Computed values

compound, space group, functional, n(As 4s) per atom summed over filled states, EF-referenced center of mass of the occupied As 4s partial DOS [eV], n(As 4p) per atom summed over filled states, EF-referenced center of mass of the occupied As 4p partial DOS [eV], n(Te 5s) per atom summed over filled states, EF-referenced center of mass of the occupied Te 5s partial DOS [eV]
tetragonal Pd₇SnAs₂Te₂, "I4/mmm, #139", r2SCAN, 1.7, -11.63, 3.4, -3.87, 1.8, -11.64